formula; space group; system; method; result; expt.
WMoGe2Si2; Cm; -; PET-OMAD-S (machine-learned potential); volume 14.1 Å³/atom; -
AlBN2; P-3m1; 1.5 GPa; PBE+D3(BJ); volume 11.6 Å³/atom; -
Pd2AgBi; Fm-3m; -; GGA-PBEsol; bulk modulus 133 GPa; -
molybdenum mononitride (MoN); P6_3/mmc; -; DFT-LDA; density of states within about 0.2 eV of the Fermi level 0.389 states/eV per atom; -
HfN4Si2; R3m; -; GGA-PBEsol; electron effective mass 0.32 m_e; -
platinum diselenide (PtSe2); -; sheet, lattice fixed to that of PtS2; GGA-PBE; electron affinity 4.25 eV; -
ordered WS1.5Se0.5; P3m1; -; DFT-LDA; volume 17.6 Å³/atom; -
NNbTa; Cm; [100] axis strained uniaxially by +0.8%; r2SCAN meta-GGA; volume 13.4 Å³/atom; -
FeO5Zn4; P1; -; r2SCAN meta-GGA; magnetic moment 0.41 μB/atom; -
high tridymite (silica); -; -2% isotropic strain within the (11-20) plane; PBE+D4; electron effective mass 0.58 m_e; SiO2 (amorphous): electron mass = 0.5 m_e (film, tunnelling effective mass, thermally grown thin oxide, Fowler-Nordheim tunnelling)
Fe6PtNi; P4/mmm; -2.25% biaxial strain in the (110) plane; MACE-MPA-0 (machine-learned potential); volume 12.3 Å³/atom; -
ClFRb2; Pma2; -1.5% strain along [100], no Poisson relaxation; GGA-PBE; "energy relative to the unstrained cell 1.157 meV/atom; uniaxial stress, positive in tension -0.576 GPa"; -